Calculated properties

CoPTe (Pca21), (100) surface, 5.8 Å film by evGW0@r²SCAN -> calculated smallest valence-to-conduction band gap at the same k-point 0.715 eV
Nb5Mo3 (P4/mmm) by SevenNet-0 (machine-learned potential) -> minimum optical phonon frequency ω_min at the Γ point (imaginary modes negative) 48.38 cm^-1
RbF2 (I4/mmm), Ba atom occupying a Rb lattice site (Ba_Rb), 1 in 8 by optB88-vdW -> electronic density of states near the Fermi level (within about 0.4 eV) 0.898 states/eV per atom
LaZnSi (P63/mmc), neutral interstitial Zn (Zn_i), 24-atom cell, from the pure elements by PET-MAD-S 1.6 (machine-learned potential) -> defect formation enthalpy ΔHf 1.37 eV
Ni6BSn2 (Fm-3m), (111) surface, 13.0 Å film by r²SCAN+rVV10 -> electron work function 4.87 eV
(11-20)-oriented SrCu3 surface (R-3m), 4.2 Å film by hybrid DFT (HSE06) -> electron work function 3.43 eV
H3GaNF3 (C2) by hybrid DFT (HSE06) -> calculated widest gap in the density of states around EF 7.563 eV, calculated highest occupied to lowest unoccupied eigenvalue gap 7.563 eV
YSO (Cmce), neutral Y vacancy (V_Y), 36-atom cell by DFT (r2SCAN) -> mean outward relaxation of the nearest neighbours around the defect 0.240 Å, max. displacement of host atoms 0.263 Å